First-principles data

Formula	Symmetry	Functional	Remark	Alloy formation enthalpy from the Pm parent compounds Mo4S2Se3Te3 and Mo4O2Se3Te3 [meV per atom]
Mo4SOSe3Te3	Pm	PBE	doubtful: it includes the strain energy of another functional's geometry	0.076